A-site-ordered perovskite EuCu3Mn4O12 / r2SCAN+U / quadrupole coupling size (Mn): 8.85 MHz / highest NQR line (Mn): 2.63 MHz / field gradient Vzz (O): -8.61 ×10²¹ V/m² / field gradient's asymmetry (O): 0.84 / quadrupole coupling size (O): 5.33 MHz / highest NQR line (O): 1.45 MHz
ThNAt (P4/nmm) / r2SCAN+rVV10 / hole mass (in the ab plane): 0.67 m_e / hole mass (along c): 1.0 m_e
Cs3Na2I3Cl2 (I4/mmm) / r2SCAN+rVV10 shifted to the HSE06 gap / onset of direct absorption at 1 per μm: 5.03 eV / calculated onset above band gap: 0.29 eV / onset of direct absorption at 10 per μm: 5.65 eV / direct absorption at 589 nm: 0.00 per μm / efficiency of an ideal solar cell 0.5 μm thick by direct absorption: 0.0 %
Ti4Ir3 (P-1) / r²SCAN / states at the Fermi level: 0.54 per eV per atom
Rb2Pd3ZrS6 (Fmmm) / r2SCAN with spin–orbit coupling / valence spin splitting: 0.00 meV / valence spin splitting coefficient α: 0.00 eV Å / conduction spin splitting: 0.00 meV / conduction spin splitting coefficient α: 0.00 eV Å
Sr2PtN2 (I4/mmm) / r²SCAN / quadrupole coupling size (N): 1.31 MHz / highest NQR line (N): 0.997 MHz
TbPO4 (P21/c) / r²SCAN / electrons per atom (filled shells, Tb 5d): 1.1 / band centre from the valence band top (filled shells, Tb 5d): -3.40 eV / electrons per atom (filled shells, P 3p): 1.0 / band centre from the valence band top (filled shells, P 3p): -5.03 eV / electrons per atom (filled shells, O 2p): 5.0 / band centre from the valence band top (filled shells, O 2p): -2.68 eV
Zr3TaV8 (R3m) / r²SCAN / magnetisation: 0.16 T / spin polarisation at Fermi level: -9 %
BaAu6Bi2 (Immm) / r2SCAN+rVV10 / energy of formation: -0.2 eV/atom
ZrTe2S6 (C2/m) / r2SCAN+rVV10 / density: 4.06 g/cm³
NaGdBr4 (P-1) / HSE06 / calculated band gap: 4.5 eV
RbTaMoO6 (Imma) / r²SCAN / energy of formation: -2.6 eV/atom